Computed values

DFT (r2SCAN) run on near-interfacial N atom occupying one C site in a stack of SiO₂ on the polar planes of 4H-SiC, SiC side of interface 1 between Si-face 4H-SiC(0001) and SiO₂, depth 1.5 Å, site with bonds to 4 Si (remark: one site in one model; shallow levels aren't counted) finished: equilibrium defect charge for any Fermi-level position in the band gap of 4H-SiC = 1 e